Q: What does HSEsol give for O4 Ru1 (C2/c, #15) (biaxially strained by +1.5% in the (100) plane)?
A: The calculated smallest direct gap is 3.595 eV.

Task: estimate the DFT (PBE) result for Bi1 K1 O6 Sn2 (Amm2, #38) (-1% [010] uniaxial strain).
Answer: lattice constant a 8.276 Å, lattice constant b 5.754 Å, lattice constant c 5.945 Å, density 6.821 g/cm³, mean distance to the nearest neighbour 2.151 Å and shortest distance from K to its first shell of neighbours 2.877 Å